formula & space group & method & a [Å] & b [Å] & c [Å] & density ρ [g cm⁻³] & mean nearest-neighbour distance [Å] & mean interatomic distance between silicon and its 6 nearest neighbouring atoms [Å] \\
\hline
CuSiF$_{6}$ & P-1, no. 2 & HSE06 hybrid DFT & 4.884 & 5.045 & 5.075 & 3.670 & 1.721 & 1.694 \\